Computed values

[r2SCAN+rVV10] monoclinic Rb2NpI2Br4 (space group C2/m, No. 12): nearest neighbours (Np–Br) = 2.76 Å, nearest neighbours (Np–I) = 3.00 Å, nearest neighbours (Rb–Br) = 3.56 Å
[r²SCAN] tetragonal Ca4Mg (space group I4/m, No. 87): energy of formation = -0.01 eV per atom
[r2SCAN+rVV10] Ag2CuGeTe4 (space group I-4): states at the Fermi level = 0.59 per eV per atom
[r²SCAN] monoclinic La2RhGa3 (space group Cm, No. 8): width of hyperbolic range = 0.00 eV, mean interband ε2 from 800 to 2500 nm = 46
[r²SCAN] rhombohedral La3MnPt8 (space group R3m, No. 160): net moment = 0.40 μB per atom
[r2SCAN+rVV10] tetragonal SrLa2Te4 (space group I-42d, No. 122): mean electron mass = 0.61 electron masses
[r²SCAN] tetragonal Sr2MgPt3Si4 (space group P-4m2, No. 115): mean Bader charge (Sr) = 1.38 e, mean Bader charge (Mg) = 1.56 e, mean Bader charge (Pt) = -1.74 e, mean Bader charge (Si) = 0.22 e
[r²SCAN] rhombohedral CaPd4AlSn2 (space group R-3m, No. 166): quadrupole coupling size (Al) = 4.10 MHz, highest NQR line (Al) = 1.23 MHz, field gradient Vzz (Sn) = 8.66 ×10²¹ V/m², field gradient's asymmetry (Sn) = 0.00